When the aqueous cleavage of the Ga-O bond of Ga(OH)2(H2O)-OSn(OH)3 (a cluster model of an oxide of In, Ga, Zn or Sn, such as IGZO or ITO) by OH⁻ (3 further explicit waters, etchant at 1 mol/L, hydrolysis) is calculated with PBE0-D3(BJ)/SMD//B3LYP-D4 (remark: this method missed its lab check; includes the metal's uptake of water; the metal may hold too few waters; forms with a further bridge, which can be much lower, were left out), the Gibbs energy ΔG of the post-reactive complex relative to the reactants at infinite separation (25 °C) is -90.0 kJ mol⁻¹.
We ran r2SCAN+rVV10 on the etch step (*Si)2(*SiBr)SiBr + H2O(g) + H2O(g) → (*Si)2(*SiBr)Si(OH) + HBr(g) + H2O(g) (H2O replacing Br, with a second H2O as the proton's relay) on Br-terminated Si(100)-(2×1) (one Br per dimer atom) (1.18 nm² surface cell) (remark: its k-points omit Γ, so the gap may be too wide) and found that its vacuum-referenced highest occupied eigenvalue of the slab prior to the step is -5.95 eV, its slab LUMO energy vs. vacuum before the reaction step is -4.47 eV, its highest occupied orbital energy ε_HOMO of the slab relative to E_vac (post-step, any volatile product removed) is -5.94 eV and its E_LUMO of the reacted slab (E_vac = 0, any gas product removed) is -4.47 eV.
We ran HSE06 ΔSCF on r2SCAN geometries on a Ga atom (neighbours O at 1.81, 1.88 and 1.94 Å; H at 1.53 Å; nearest metal Ga at 3.04 Å; 1.53 Å from the defect) at an O vacancy holding two H (charge 0; as two H on metals; the missing O was bonded to 2 Ga; nearest metals Ga at 1.7 Å, Ga at 1.9 Å, Ga at 2.6 Å, In at 3.4 Å and In at 3.5 Å) in a-In-Ga-O (cation ratio In:Ga = 1:2) (remark: not checked against measurements; a learned potential made the glass; includes a lasting rearrangement of the glass) and found that its XPS chemical shift ΔE_b of the Ga 2p level relative to its mean in the defect-free film is 0.04 eV.
We ran ωB97X-D3(BJ) on the transition state of the gas-phase protolysis MnCp2 + CH3OH → Mn(CH3O)Cp + CpH (sextet path) and found that its r(H–C) for the bond being formed is 1.29 Å and its Mayer bond order of the developing hydrogen–carbon bond is 0.59.
We ran ωB97M-V with measured sublimation enthalpies and rev-vdW-DF2's formation energy of the solid on the reaction 5 Ti(CH3CH(CH3)O)4(g) + 6 SiH3Cl(g) -> Ti5Si3(s) + 20 CH3C(CH3)O(g) + 3 SiH2Cl2(g) + 16 H2(g), per formula unit of Ti5Si3 (remark: this method missed its lab check) and found that its enthalpy change of the reaction at 298 K is 23.13 eV.
When Au on Mo's site in amorphous Mo2C (mean over sites) is calculated with PBEsol on r2SCAN geometries (remark: not checked against measurements; a learned potential made the glass), the E_sub with μ_Au and μ_Mo set to the bulk elements is 1.25 eV.
When an adsorbed antimony cluster of 6 atoms on single-layer MoTe2 (no reaction with the surface) is calculated with rev-vdW-DF2 (remark: the same calculation in r2SCAN+rVV10 missed its lab check; the flat form isn't level), the energy difference between heaped or upright and flat-lying structures (former minus latter) is -1.57 eV.
We ran hybrid DFT (HSE06) on a Mg–Ag defect pair (Mg_Zn–Ag_Zn) in ZnO (charge +1, spin 1, about C1 symmetry, nucleus: Zn with 4 O at 1.95 to 2.03 Å, 3.31 Å from the atom with the most spin) and found that its C_Q(⁶⁷Zn) is 13.3 MHz, its quadrupolar asymmetry parameter η_Q is 0.34, its atomic spin population (Voronoi partitioning) is 0.003 electrons, its site-projected net spin of s character (PAW sphere) is -0.003 electrons, its p-orbital spin population in the atom's PAW sphere is -0.002 electrons and its d-projected spin magnetization within the atom's PAW sphere is 0.008 electrons.
We ran optB86b-vdW on r2SCAN geometries on vacancy-mediated migration of Pd in V2N (space group P-31m) (occupying the V lattice site, associated with a missing V atom) (remark: not checked against measurements; activation energies built on it missed their lab check) and found that its migration barrier in all three dimensions is 2.68 eV and its highest saddle-point energy for solute jumps, relative to the most stable solute–vacancy pair is 0.90 eV.
We ran HSE06 on r2SCAN geometries on the recoil ejection of H2O from the surface of non-crystalline SiO2 with OH, rearranged, then with added HCl at an areal density of 1.4 nm⁻² (H2O kicked as a whole along the outward surface normal, no covalent bonds to the surface, O 2.30 Å below the highest atom, 1.45 nm² cell, 0 K) (remark: not checked against measurements; a learned potential made the glass) and found that its unrelaxed removal energy of neutral H2O (all atoms fixed) is 0.83 eV.
We ran DFT (r2SCAN) on an O atom (bonded to 4 Zn; 2.99 Å from the defect) at an O vacancy with one H 4.2 Å away (charge -1; as H on metal; the missing O was bonded to 4 Zn; the metals nearest to the vacant site are Zn at 1.5 Å, Zn at 1.7 Å, In at 2.1 Å, Zn at 2.7 Å and Zn at 3.3 Å) in amorphous multicomponent oxide with In, Ga and Zn cations in a mole ratio of 1:1:4 (remark: not checked against measurements; a learned potential made the glass; it may ionize in a larger cell; metals trap two of the electrons, and in HSE06 such forms are almost never as stable as charge +1; without the cell's charged background, about 0.2 eV higher per unit of positive charge; with the core hole its sign may differ) and found that its initial-state ΔBE(O 1s) vs. the O mean in the defect-free film is 0.06 eV and its change in the atom's initial-state O 1s binding energy on introducing the defect is 0.06 eV.
We ran ωB97M-V/SMD//B3LYP-D4 on the aqueous cleavage of the Si-B bond of SiF3-BH3⁻ (a cluster model of boron-doped silicon) by water (microsolvated by 3 additional waters, in pure water, associative channel) (remark: this method missed its lab check; the change with temperature is unreliable) and found that its Δ‡G at 80 °C (greatest increase from the reactants or any preceding local minimum) is 150.6 kJ mol⁻¹, its log10 of the Eyring rate constant per bond (s⁻¹) in pure water at 80 °C is -9.4, its Δ‡G at 160 °C (greatest increase from the reactants or any preceding local minimum) is 164.5 kJ mol⁻¹ and its log10 of the Eyring rate constant per bond (s⁻¹) in pure water at 160 °C is -6.9.
We ran hybrid DFT (HSE06) on Cl on O's site next to a vacancy of O in monoclinic ZrO2 (space group P21/c) (charge +2, spin 1/2, on the O site with 3 Zr at a mean 2.09 Å and the O site with 3 Zr at a mean 2.09 Å, about C1 symmetry, nucleus: O with 3 Zr at 2.10 to 2.14 Å, 4.71 Å from the atom with the most spin) and found that its isotropic ¹⁷O HFCC is -5.96 MHz, its axial component of the ¹⁷O hyperfine tensor, (A∥ − A_iso)/2 is -3.24 MHz, its ¹⁷O quadrupole coupling constant is 0.82 MHz, its quadrupolar asymmetry parameter η_Q is 0.65, its atomic spin population (Voronoi partitioning) is 0.042 electrons and its site-projected net spin of s character (PAW sphere) is 0.001 electrons.
When the reaction Mo(CO)6(g) + NH3(g) → MoN(s) + 6 CO(g) + 3/2 H2(g) is calculated with optB88-vdW//rev-vdW-DF2 (remark: this method missed its lab check, putting depositions too far uphill), the electronic contribution to the reaction energy is 4.69 eV, the Gibbs reaction energy at 200 °C, all gases at 1 bar each is 0.51 eV, the Gibbs reaction energy at 300 °C, all gases at 1 bar each is -0.23 eV and the Gibbs reaction energy at 400 °C, all gases at 1 bar each is -0.96 eV.
When HF2⁻/NH4⁺ etching of the Si-H bond of SiH3-H in water (3 additional explicit water molecules, 1 M preassociated etchant, associative pathway) is calculated with ωB97M-V/SMD//B3LYP-D4 (remark: this method missed its lab check), the Δ‡G at 25 °C (greatest increase from the reactants or any preceding local minimum) is 71.8 kJ mol⁻¹ and the log10 of the pseudo-first-order Eyring rate constant per bond in s⁻¹ at 25 °C and 1 mol/L preassociated etchant is 0.2.
We ran HISS on a Si dangling bond (backed by two O and one Si) with Al in place of the Si near the interface of SiO2 on Si0.75Ge0.25(110) strained to Si (1.4 Å into the a-SiO2 from interface 1) (remark: one site in one model; a hybrid's energy for a metal is a doubtful reference; not checked against measurements) and found that its passivation reaction energy (negative if exothermic) exchanging atoms with fcc Al and Si (Fermi level at mid-gap of Si0.75Ge0.25) is -1.59 eV.